Simulation summary

PET-OMAD-S (machine-learned potential) predicts that SrZrB$_4$C$_4$ (P4/m, No. 83) has an elastic constant C44 of 85.52 GPa, a Poisson's ratio (Hill average) of 0.210, a longitudinal speed of sound in a polycrystal of 8.760 km/s, a transverse speed of sound in a polycrystal of 5.308 km/s and an elastic Debye temperature of 811.4 K. PET-OMat-S (machine-learned potential) predicts that RuNiCu$_2$ (P4/mmm, No. 123) has an elastic constant C44 of 96.47 GPa, a Poisson's ratio (Hill average) of 0.356, a longitudinal speed of sound in a polycrystal of 4.923 km/s, a transverse speed of sound in a polycrystal of 2.327 km/s and an elastic Debye temperature of 338.3 K. SevenNet-0 (machine-learned potential) predicts that Ba$_3$CdSb$_2$O$_9$ (P$\bar{3}$m1, No. 164) has an elastic constant C44 of 54.47 GPa, a Poisson's ratio (Hill average) of 0.275, a longitudinal speed of sound in a polycrystal of 5.338 km/s, a transverse speed of sound in a polycrystal of 2.972 km/s and an elastic Debye temperature of 399.2 K. MACE-MPA-0 (machine-learned potential) gives Li$_7$TaSe$_6$ (R3, No. 146) an elastic constant C44 of 19.11 GPa, a Poisson's ratio (Hill average) of 0.311, a longitudinal speed of sound in a polycrystal of 3.644 km/s, a transverse speed of sound in a polycrystal of 1.908 km/s and an elastic Debye temperature of 231.9 K.